Calculated properties

1. monoclinic zirconium oxide, (N_O–Ga_Zr) defect complex, charge +3, spin 1/2, on the O site with 3 Zr at a mean 2.09 Å, about C1 symmetry, nucleus: Zr with 7 O at 2.07 to 2.31 Å, 3.26 Å from the atom with the most spin: PBEsol on HSE06 geometries quadrupole coupling eQVzz/h of ⁹¹Zr -44.9 MHz, net spin on the atom (in its Voronoi cell) 0.015 electrons
2. HZO (space group Pc), (Y_Zr–C_O) defect complex, polar orthorhombic phase, Hf and Zr in alternate (001) planes, charge 0, spin 1/2, on the O site with 2 Hf and 1 Zr at a mean 2.11 Å, about C1 symmetry, nucleus: Zr with 7 O at 2.00 to 2.27 Å and 1 C at 2.73 Å, 2.73 Å from the atom with the most spin: DD-PBE0 on HSE06 geometries (remark: this charge is never the stable one) quadrupole coupling eQVzz/h of ⁹¹Zr 28.9 MHz, net spin on the atom (in its Voronoi cell) 0.013 electrons
3. ZrSiO4 (space group I41/amd), Al on Si's site next to a vacancy of O, charge 0, spin 1/2, about Cs symmetry, nucleus: Zr with 7 O at 2.09 to 2.23 Å, 3.07 Å from the atom with the most spin: HSE quadrupole coupling eQVzz/h of ⁹¹Zr -37.3 MHz, field-gradient asymmetry η 0.36, net spin on the atom (in its Voronoi cell) 0.111 electrons, net s spin on the atom (in its PAW sphere) 0.006 electrons, net p spin on the atom (in its PAW sphere) 0.003 electrons, net d spin on the atom (in its PAW sphere) 0.049 electrons